cubic intermetallic MgLaRh$_4$ (space group F-43m)
functional: LAK
mean density of states in a window of roughly ±0.4 eV centred on E$_F$: 0.885 states/eV per atom